DFT results

LaV(PO4)2 (C2/m)
functional: r²SCAN+U
highest spin moment in any atom-centred sphere: 1.53 μ_B

Ba2CrUO6 (Fm-3m)
functional: r²SCAN+U
highest spin moment in any atom-centred sphere: 2.44 μ_B